Computed values

compound, symmetry, theory, V_zz at the Pt nucleus [×10²¹ V/m²], η_Q(Pt)
NiRh4Pt4, I4/mmm, DFT (r2SCAN), 1.59, 0.32